Computed values

Compound	Space group	Case	Functional	Remark	Result	observed
Ge$_{4}$SSe$_{2}$Te	I-42m	-	LAK	doubtful: it includes the strain energy of another functional's geometry	ΔH$_{f}$ 0.2 eV per atom	-
PbHgS2	P21/m	-	r²SCAN+rVV10	-	average electron effective mass 0.18 m₀	-
Cu$_{4}$Ag$_{3}$Pt	Pmm2	under biaxial strain of +1.5% in the (010) plane, other dimensions fixed	EAM (force field)	-	strain energy E$_{s}$ 4.979 meV atom⁻¹; mean biaxial stress (tension positive) 3.598 GPa	-
SnPt$_{8}$	I4/mmm	-	SevenNet-l3i5 (machine-learned potential)	-	average volume per atom 16 A^3/atom	-
Sn$_{2}$BiAuCu	P3m1	-	DFT-PBEsol	-	incompressibility 71 GPa	-
TaV2Ge2	P4/mbm	-	DFT (LDA)	-	average volume per atom 14 A^3/atom	-
Bi$_{2}$Sr$_{2}$O$_{2}$S$_{3}$	C2/m	-	DFT-r2SCAN	-	average volume per atom 23 A^3/atom	-
C2N2S2Se	Pnma	at 0.5 GPa	HSE06+D3(BJ)	-	theoretical electronic band gap 3.2 eV	-
RuFeCoGa	P42/mmc	-	HSE03	-	theoretical electronic band gap 0.0 eV	-
ZnMgO$_{2}$	Cm	-	MACE-MPA-0 (machine-learned potential)	-	ΔH$_{f}$ -2.2 eV per atom	-
LaCuOS	P4/nmm	on the lattice of LaCuOSe	DFT (LDA)	-	theoretical smallest valence-to-conduction band gap at the same k-point 1.360 eV	unstrained LaCuOS (tetragonal, P4/nmm): band gap 3.14 eV (direct)
Au2CdGeSe3Te	Cm	-	DFT-r2SCAN	-	average of the 4 shortest interatomic distances from the Au site 2.690 Å	-
NbHf$_{3}$C$_{2}$Si$_{2}$	P3m1	+3% strain applied along the [1-100] axis	DFT-PBEsol	-	average volume per atom 15 A^3/atom	-
Ni5In2	Cccm	-	PET-OMat-S (machine-learned potential)	-	minimum optical phonon frequency ω$_{min}$ at the Γ point (imaginary modes negative) 58.36 cm^-1	-
magnesium orthogermanate	I-42d	-	DFT-PBEsol	-	theoretical smallest valence-to-conduction band gap at the same k-point 3.303 eV	Mg2GeO4 (spinel, Fd-3m): optical gap 5.1 eV (film, spectroscopic ellipsometry)
Pb$_{4}$SSe$_{3}$	Cmmm	-	DFT (LDA)	doubtful: it includes the strain energy of another functional's geometry	ΔH$_{f}$ -0.5 eV per atom	-
Sb$_{2}$AsTe	R-3m	in the Bi$_{2}$AsTe lattice	DFT-r2SCAN	doubtful	density of electronic states g(E) within roughly 0.2 eV on either side of the Fermi level 0.658 states/eV per atom; mean magnitude of the group velocity on the Fermi surface 9.023 10⁵ m/s	-
SnNiPt$_{5}$Si$_{2}$	I-4m2	-	AM05	-	density of electronic states g(E) within roughly 0.2 eV on either side of the Fermi level 0.314 states/eV per atom	-
AlGaPSb	P3m1	+2.25% [0001]/[11-20] shear strain	DFT-PBEsol	-	strain energy E$_{s}$ 1.053 meV atom⁻¹; tangential stress 0.608 GPa	-
AlInScN$_{3}$	P3m1	-1.2% strain applied along the [0001] axis	SevenNet-l3i5 (machine-learned potential)	-	strain energy E$_{s}$ 0.722 meV atom⁻¹; longitudinal stress in uniaxial tension (+) or compression (−) -1.390 GPa	-
ZrSn3Se8	P-3m1	+1.12% shear strain between [11-20] and [0001]	r²SCAN+D3(BJ)	-	theoretical smallest valence-to-conduction band gap at the same k-point 0.495 eV	-
NbWPt6	P4/mmm	-	DFT-PBEsol	-	crystal density 19.68 g/cm³; average distance from each atom to its closest neighbor 2.777 Å; lattice parameter a 3.939 Å; cell length c 7.868 Å; average of the 12 shortest interatomic distances from the W site 2.778 Å	-
sulfur	P3$_{2}$21	-	DFT (LDA)	doubtful: it relaxed to a cell whose proportions differ from the given one's by over 8%	harmonic average of the effective mass of holes over crystal directions 1.358 m₀	-
Ti$_{4}$SeS$_{3}$Te$_{4}$	Cm	-	r²SCAN+D3(BJ)	-	crystal density 5.142 g/cm³; average distance from each atom to its closest neighbor 2.539 Å; lattice parameter a 12.47 Å; cell length b 7.042 Å; cell length c 8.611 Å; lattice angle β of the conventional cell 131.5 deg	-
C$_{9}$H$_{11}$NS$_{3}$	P1	-	rVV10	-	theoretical smallest valence-to-conduction band gap at the same k-point 2.675 eV	-
C$_{4}$H$_{8}$N$_{10}$O$_{8}$	P-1	-	r²SCAN+rVV10	doubtful	harmonic average of the effective mass of holes over crystal directions 5.979 m₀	-
MgCd$_{7}$S$_{6}$Se$_{2}$	P3m1	-	DFT-r2SCAN	-	ΔH$_{f}$ -0.9 eV per atom	-
Sn$_{2}$Fe$_{3}$Ge	P6/mmm	120° magnetically ordered state	DFT (LDA)	doubtful	density of electronic states g(E) within roughly 0.2 eV on either side of the Fermi level 1.239 states/eV per atom	-
Xe	Im-3m	-	PET-OMAD-S+D3(BJ) (machine-learned potential)	-	average volume per atom 57 A^3/atom	-
HfLi$_{2}$K$_{2}$Te$_{4}$	C2/m	-	DFT-HSE06	doubtful	average electron effective mass 0.37 m₀	-
HgCu$_{2}$SiSSe$_{3}$	Cm	-	DFT-PBEsol	without LO-TO splitting	ω$_{max}$(Γ) 456 cm^-1	-
Zn$_{2}$HgMg$_{2}$Te$_{5}$	I-4m2	-	DFT-PBEsol	-	average electron effective mass 0.09 m₀	-